DFT results

According to rev-vdW-DF2, the elementary step Rh(CH$_{3}$)(CO)$_{2}$* + * → Rh(CO)$_{2}$* + CH$_{3}$* on Rh(111) (remark: this method missed its lab check) has a barrier height from the adsorbed reactant to the transition state of 0.27 eV. At the rev-vdW-DF2 level, the reaction SiBr3CH3* → SiBr2CH3* + Br* on Si-terminated tetragonal MoSi2(112) (remark: this method missed its lab check) shows a barrier height from the adsorbed reactant to the transition state of 0.57 eV and a transition-state energy referenced to the vapour-phase reactant of 0.03 eV. At the RPBE//rev-vdW-DF2 level, the reaction Ti(cyclo[CCHCHCHCH])Cl3* → TiCl3* + cyclo[CCHCHCHCH]* on Si-terminated TiSi(210) (axes b < c < a) (remark: a bond is so stretched that an adsorbate may be little more than its pieces) shows a barrier height from the adsorbed reactant to the transition state of 0.02 eV. According to RPBE//rev-vdW-DF2, the reaction CH3O* → CH3* + O* on Si-terminated tetragonal WSi2(112) (remark: the surface itself rearranges) has a barrier height from the adsorbed reactant to the transition state of 2.13 eV. At the rev-vdW-DF2 level, the reaction Ti(N(CH3)2)3(NH2)(Cp)* → Ti(HN(CH3)2)(N(CH3)2)2Cp(NH)* on N/Ti-terminated TiN(100) (remark: this method missed its lab check; further bonds break past the saddle) shows a barrier height from the adsorbed reactant to the transition state of 1.27 eV. According to rev-vdW-DF2, splitting of adsorbed cyclo[CH(SiI)CHCHCHCH] into adsorbed Cp and adsorbed SiI on the Si-terminated (111) facet of NiSi$_{2}$ (remark: this method missed its lab check) has a barrier height from the adsorbed reactant to the transition state of 0.46 eV. According to rev-vdW-DF2, the bond scission of adsorbed SiClCH₃ that gives CH₃* and SiCl* on Si-terminated C54-type TiSi₂(111) (remark: this method missed its lab check) has a barrier height from the adsorbed reactant to the transition state of 1.29 eV. At the r2SCAN+rVV10//rev-vdW-DF2 level, the elementary step CHNH* + * → CH* + NH* on Al-terminated Al$_{3}$Ta(110) (remark: the same calculation in rev-vdW-DF2 missed its lab check) shows a barrier height from the adsorbed reactant to the transition state of 0.84 eV. At the RPBE//rev-vdW-DF2 level, H abstraction from adsorbed cyclo[CH$_{2}$CH$_{2}$CH$_{2}$CH$_{2}$CH$_{2}$] giving adsorbed cyclo[CH$_{2}$CH$_{2}$CH$_{2}$CH$_{2}$CH] and adsorbed H on Ru/Si-terminated CsCl-type RuSi(110) (remark: the reactant is unbound in this method, so this means little) shows a barrier height from the adsorbed reactant to the transition state of 1.27 eV. At the optB88-vdW//rev-vdW-DF2 level, the reaction TaH3(cyclo[CCHCHCHCH])(Cp)* → TaH3(Cp)* + cyclo[CCHCHCHCH]* on Si-terminated TaSi2(10-12) (remark: the same calculation in rev-vdW-DF2 missed its lab check; the barrier may be too low, as DFT didn't follow the whole path) shows a barrier height from the adsorbed reactant to the transition state of 0.55 eV. According to RPBE//rev-vdW-DF2, the reaction Ir(EtCp)(CO)* → Ir(CO)* + (EtCp)* on Ir(111) has a barrier height from the adsorbed reactant to the transition state of 1.19 eV. At the rev-vdW-DF2 level, the reaction CCHCHCHC* → CCHCHCC* + H* on Al/Sc-terminated Al3Sc(111) (remark: this method missed its lab check; a much lower path may exist) shows a barrier height from the adsorbed reactant to the transition state of 1.20 eV. According to optB88-vdW//rev-vdW-DF2, the reaction CH3C* → CH2C* + H* on Ru(10-11) (remark: the same calculation in rev-vdW-DF2 missed its lab check) has a barrier height from the adsorbed reactant to the transition state of 0.67 eV. According to r2SCAN+rVV10//rev-vdW-DF2, the dissociation of adsorbed AlH into adsorbed Al and H on the Al-terminated Al$_{3}$Ti(110) surface (remark: the same calculation in rev-vdW-DF2 missed its lab check) has a barrier height from the adsorbed reactant to the transition state of 0.77 eV. At the RPBE//rev-vdW-DF2 level, the reaction ring-C6* → chain-C6* on Co/Si-terminated CoSi(100) (chain-C6: a chain of bare carbon atoms, ring-C6: a ring of bare carbon atoms) (remark: the surface itself rearranges; the barrier may be too low, as DFT didn't follow the whole path) shows a barrier height from the adsorbed reactant to the transition state of 0.55 eV. According to RPBE//rev-vdW-DF2, Ni–ligand bond breaking in Ni(CH$_{3}$N(CH$_{3}$)CH$_{2}$CHN(CH$_{3}$)CH$_{3}$)Cl$_{2}$* to produce NiCl$_{2}$* + CH$_{3}$N(CH$_{3}$)CH$_{2}$CHN(CH$_{3}$)CH$_{3}$* on the Al/Ni-terminated NiAl(110) slab (remark: the barrier may be far too high, as the path may not begin at the reactant's lowest pose) has a barrier height from the adsorbed reactant to the transition state of 0.82 eV.